Computed values

Task: estimate the HSE06 result for a neutral V(Ga) center in Sr3GaO in #221 (40-atom cell, from the pure elements) (remark: doubtful: it includes the strain energy of another functional's geometry).
Answer: formation energy 1.08 eV

Q: What does HSE06 give for a Zn(Ni) center in Ir7Ni in #225 (1 in 4)?
A: The density of states within about 0.4 eV of the Fermi level is 0.570 states/eV per atom, the spin polarisation near the Fermi level is -17.56 %, the net spin moment of the cell is 7.703 μB and the largest spin moment on one atom is 1.353 μB.